Computed values

At the harmonic transition-state theory on rev-vdW-DF2 level, Ru(CH2CHCHCH2)* → Ru* + CH2CHCHCH2* on the Ru(0001) surface (remark: this method missed its lab check on barriers) shows a log10 of the forward rate constant in s⁻¹ (200 °C) of 8.5, a log10 of the forward rate constant in s⁻¹ (300 °C) of 9.2, a log10 of the forward rate constant in s⁻¹ (400 °C) of 9.7 and a log10 of the backward rate constant in s⁻¹ (300 °C, per site at unit coverages) of 7.3.